Task: estimate the LDA result for a NbV2C2(11-20) slab [R-3m, No. 166] (9.0 Å thin film).
Answer: DOS within ~0.2 eV of EF 0.712 states/eV per atom

Q: What does LDA give for indium substituting for gold (next to 6 Al and 4 Au) in Au3Al2 [Pnma, No. 62] (1 out of 24) (remark: doubtful: it includes the strain energy of another functional's geometry)?
A: The substitution energy E_sub is 1.41 eV.

Q: What does HISS give for the (010) surface of Lu2Si2O7 [P21/c] (15.9 Å film)?
A: The ionization potential is 8.48 eV.

Q: What does PBEsol give for indium substituting for aluminum (next to 3 Al and 5 Au) in Sr2Au5Al5 [Pmmm, No. 47] (1 out of 10)?
A: The substitution energy E_sub is 0.41 eV.

Task: estimate the PBEsol result for the (100) surface of Ag3Cu [P4/nmm] (5.7 Å film).
Answer: surface energy 1.26 J/m²

Q: What does MS-B86bl give for the (100) surface of LaIr2Al2 [P4/nmm] (6.4 Å film)?
A: The DOS within ~0.2 eV of EF is 0.603 states/eV per atom.

Q: What does r²SCAN+SOC give for VRuAg2 [P4/nmm]?
A: The DOS within ~0.4 eV of EF is 0.512 states/eV per atom.

Q: What does HSE06 give for a film with its surfaces parallel to the (0001) planes of Ir2In3 (thickness t ≈ 11 Å)?
A: The DOS within ~0.2 eV of EF is 0.447 states/eV per atom.

Q: What does HSE06 give for a MgV5Ru6(001) slab [Immm, No. 71] (18.9 Å thin film)?
A: The calculated electronic band gap is 0.00 eV.

Task: estimate the HSE06 result for selenium substituting for chlorine (site 2 of 2) in RbCl (rubidium chloride) [R3m, No. 160] (1 out of 14) (remark: doubtful: two programs disagree under PBEsol).
Answer: largest local magnetic moment (spin contribution) 0.832 μB

Q: What does r2SCAN give for the (11-20) face of ZnGeN2 (zinc germanium nitride) [R3m, No. 160] (9.6 Å thin film)?
A: The surface energy is 1.31 J/m².

Task: estimate the PBEsol result for Y5Ru4Ga [P4/mmm, No. 123].
Answer: DOS within ~0.4 eV of EF 0.701 states/eV per atom